Simulation summary

[optB88-vdW//r2SCAN+rVV10] clean (100)-oriented TiN surface, MoO2Cl2 adsorbed on a full inhibitor layer of hexamethyldisilazane (bound by SiMe3(NHSiMe3) → Si2C6H18N* + ½ H2; 1.7 per nm²), less one molecule per cell,, cell footprint 1.78 nm² (remark: not checked against measurements; its electronic state is in doubt): molecular adsorption energy (negative if bound) = -4.58 eV
[r2SCAN ΔSCF on r2SCAN+rVV10 geometries] amorphous Al2O3 with 7.2 F per nm², C atom (bonded to O and 2 C; one of 2 alike) of intact adsorbed acetylacetone (enol), coverage 0.90 per nm² (remark: its lab check passed, but had no case like this; one small patch, and a learned potential made the glass; the surface is metastable, as it has a lower form; less sure, as electrons probably drifted into a level that the hole pulls down): core-level C 1s binding energy (from the vacuum level of the adsorbate-free surface, calibrated to one measured line) = 293.94 eV
[r2SCAN-D4//ωB97X-D3(BJ)] gas-phase dissociative ionization e⁻ + PH2(OEt) → PH2⁺ + OEt + 2 e⁻ (remark: not checked against measurements; a structure keeps a stray imaginary mode): thermochemical threshold energy at 0 K = 13.21 eV
[HSE06 on r2SCAN+rVV10 geometries] isolated slab with 3 metal-atom layers built from bulk P42/nmc Hf0.5Zr0.5O2 in the (101) orientation, orientation given in the axes of a 3.6 × 3.6 × 5.2 Å cell, Hf planes alternating with Zr planes, both faces clean (remark: not checked against measurements; it may have no barrier to the lower form; only metastable; the k-mesh can miss a band edge): ionisation energy (face with the higher vacuum level) = 7.85 eV, ionisation energy (face with the lower vacuum level) = 7.82 eV, electron affinity (face with the higher vacuum level) = 2.30 eV, electron affinity (face with the lower vacuum level) = 2.28 eV, computed band gap (counting any surface states) = 5.5 eV